Simulation summary

Crystal; Case; Functional; Remark; Adsorption energy, negative when adsorption is favourable [eV]
Si2Cl6 adsorbed on H-terminated Si(110), with one H on each top Si atom; associative (non-dissociative) adsorption at 0.80 nm⁻²; RPBE-D3//r²SCAN+rVV10; not checked against measurements; -0.37